We ran PET-OMAD-S (machine-learned potential) on the (100) surface plane of YSc5N6 [#12] (d_slab = 4.9 Å) and found that its surface energy is 3.18 J/m2.